Simulation summary

With ωB97M-V//ωB97X-D3(BJ), we obtain for the gas-phase dissociation CF3CH=CHCF3⁻ → CF3CHCH + CF3⁻ (parent molecule: (E)-1,1,1,4,4,4-hexafluoro-2-butene) (remark: not checked against measurements) a fragmentation energy at 0 K of 3.39 eV. Calculations on the gas-phase dissociation GaO⁺ → Ga + O⁺ with ωB97M-V//ωB97X-D3(BJ) (remark: not checked against measurements) yield a fragmentation energy at 0 K of 8.01 eV.